DFT results

We ran SCAN on TiWRu3Co2Ni (space group I212121, no. 24) (P = 4 GPa) and found that its density of states within about 0.4 eV of the Fermi energy is 0.885 states/eV per atom.
We ran PBEsol on Pt2PSb2Cl (space group P21, no. 4) (using the Pd2PSb2Cl cell parameters) and found that its density of states within about 0.4 eV of the Fermi energy is 0.221 states/eV per atom.